Computed values

[DFT-PBEsol] B1 lutetium monosulfide, Cl_S center, doped with 25% chlorine: N(E) within ~0.4 eV of E_F = 0.481 states/eV per atom
[r2SCAN+SOC] intermetallic V3Pd2 in I4/mmm, Ti_V center (13-fold site), substituted fraction x = 1/15: N(E) within ~0.4 eV of E_F = 0.869 states/eV per atom
[optB88-vdW] intermetallic Zr5Ru6Al in C2/m: N(E) within ~0.4 eV of E_F = 0.307 states/eV per atom
[r2SCAN+D3(BJ)-ATM] Sc5Si2Sb in Fmmm: N(E) within ~0.4 eV of E_F = 1.098 states/eV per atom